First-principles data

Crystal & System & Functional & Remark & +5/+4 CTL referenced to the VBM of amorphous In$_3$GaZn$_2$O$_8$ [eV] \\
\hline
V_O + N near the interface of a-HfO$_2$ on a-In$_3$GaZn$_2$O$_8$ & 2.9 Å into the amorphous In3GaZn2O8 from interface 1 & DFT (r2SCAN) & one site in one model; the glass itself may hold the carrier; the passivant doesn't stay bonded at the defect; includes a wider rearrangement of the stack; its depth differs with its charge; the same calculation in HSE06 missed its lab check & 0.20 \\